| compound | system | functional | remark | result |
|---|---|---|---|---|
| Cl_i in a-In-Ga-Zn-O (In:Ga:Zn = 2:3:1) | electron chemical potential at the CBM, ½Cl2 as the reservoir | HSE06 (relaxed in HSE06) | a learned potential made the glass; not checked against measurements | standard deviation of the defect formation energy across sites (q = -1) 0.65 eV |
| oxygen vacancy in amorphous indium–hafnium–zinc oxide (In:Hf:Zn atomic ratio 3:1:2) | electron chemical potential at the CBM, ½O2 as the reservoir | HSE06 | a learned potential made the glass; not checked against measurements | standard deviation of the defect formation energy across sites (q = +2) 0.62 eV |
| oxygen vacancy in amorphous indium–tin–zinc oxide (In:Sn:Zn atomic ratio 4:1:1) | electron chemical potential at the CBM, ½O2 as the reservoir | HISS | a learned potential made the glass; not checked against measurements; some of its traps are shallow in r2SCAN, and may ionise in a larger cell; at some sites another trap is over 1 eV lower | standard deviation of the defect formation energy across sites (q = 0) 0.65 eV |
| interstitial H in amorphous In-Mg-Zn oxide (In:Mg:Zn = 3:1:2) | Fermi level at the conduction band minimum, against ½H2 | HSE06 | a learned potential made the glass; not checked against measurements; some of its traps are shallow in r2SCAN, and may ionise in a larger cell | standard deviation of the defect formation energy across sites (q = -1) 0.42 eV |